{"compound": "Hg2STe", "space_group": "Cm", "method": "PBE", "⟨dNN⟩ (Hg site, 4-fold coordination) [Å]": 2.747}
{"compound": "Hg10SSe8Te", "space_group": "Cm", "method": "PBEsol", "⟨dNN⟩ (Hg site, 4-fold coordination) [Å]": 2.668}